Compound, Case, Method, Average biaxial film stress σf (compressive negative) [GPa]
monoclinic (P21/c) ZrO2, "clamped to the polar phase's (011) plane at 0% biaxial strain, in its own lowest orientation", r2SCAN+rVV10, 10.1